Calculated properties

At the PBE0-D3(BJ) on r²SCAN+rVV10 geometries level, the reaction Nb-O + NH3 → Nb-NH2 + H-O of one molecule with one Nb-O bond in glassy Nb<sub>2</sub>O<sub>5</sub> (at one 2 Å bond picked as typical, with the attacked Nb bonded to 6 O, and the leaving O to 2 Nb at an angle of 148° to the bond) (remark: barely checked against measurements; a learned potential made the glass; other bonds change too; probably about 0.2 eV too low, to judge by coupled cluster on molecules; the search is unsure in glasses with a metal; includes the molecule's move from another atom, where it may react more easily; the attacked bond doesn't fully break) shows an activation barrier (from the molecule's lowest state beside the bond) of 2.47 eV.
According to HSE06 ΔSCF on r²SCAN geometries, the N<sub>B</sub>–C<sub>B</sub> pair in h-BN (space group P6<sub>3</sub>/mmc) (at the measured lattice, charge -1, atom: N with 2 N at 1.45 to 1.46 Å, part of the defect) (remark: such values missed their lab check) has a core-level N 1s binding-energy shift (relative to the perfect crystal) of -2.15 eV.
According to DD-PBE0 on HSE06 geometries, the V<sub>In</sub>–O<sub>P</sub> pair in cubic InP (space group F-43m) (charge -1, spin 1/2, about Cs symmetry, nucleus: In with 4 P at 2.54 to 2.58 Å, 2.55 Å from the atom with the most spin, mean of 2 alike) has a net spin on the atom (in its Voronoi cell) of 0.006 electrons.
At the PBEsol on HSE06 geometries level, the O<sub>N</sub>–Li<sub>Al</sub> pair in wurtzite AlN (charge +1, spin 1, about Cs symmetry, nucleus: Al with 4 N at 1.87 to 1.92 Å, 1.92 Å from the atom with the most spin, mean of 2 alike) (remark: the isotropic part lacks core polarization) shows an isotropic ²⁷Al hyperfine coupling a of -9.17 MHz and an axial ²⁷Al hyperfine coupling b (A∥ = a + 2b) of 0.79 MHz.